α-quartz silica (P3221), arsenic–aluminum complex (As_Si–Al_Si), net spin moment: 1 μB for charge +1, 0 μB for charge 0; HISS (remark: such values missed their lab check); luminescence band width at 0 K for capture of an electron by the defect with charge +1: 0.79 eV
Si(100)-(2×1):F with one F per dimer Si atom, one impact of a neutral 75 eV Ar atom, perpendicular incidence, impact site 0.1 Å from the centre of the largest hollow among the top atoms, path missing Si (1.2 Å below the top) by 1.89 Å and Si (2.5 Å below the top) by 0.15 Å, slab temperature 0 K, depth origin at the host's highest atom, increasing downward; r2SCAN molecular dynamics (remark: the slab is thin for this impact; one trajectory, not a mean); depth z of the projectile 21.3 fs into the simulation: 0.51 Å; depth z of the projectile 25.1 fs into the simulation: 1.15 Å; depth z of the projectile 26.9 fs into the simulation: 1.39 Å; depth z of the projectile 87.1 fs into the simulation: 2.97 Å; depth z of the projectile 211.9 fs into the simulation: 3.58 Å; depth z of the projectile 336.9 fs into the simulation: 3.14 Å